- Sr3Pd3Si (space group P-1), neutral Si interstitial, 28-atom cell, from the pure elements: PET-OMat-S (machine-learned potential) defect formation energy 0.64 eV
- Zn3AsBr2I (space group Pm), neutral I-on-Br antisite (2-fold site), 28-atom supercell, referenced to the pure elements: HSE06 (remark: doubtful: it includes the strain energy of another functional's geometry) defect formation energy 0.50 eV